Crystal	Space group	Theory	Volume [A^3/atom]
monoclinic ordered Rb₀.₅Li₀.₅HBrCl	C2	AM05	27.0
tetragonal Co₃Cu	P4/mmm	PET-OMat-S (machine-learned potential)	11.1
Ca3SbBr3	Pm-3m	SCAN	32.3
tetragonal ordered Cs₀.₅Rb₀.₅PbBr₃	P4/mmm	r²SCAN	41.7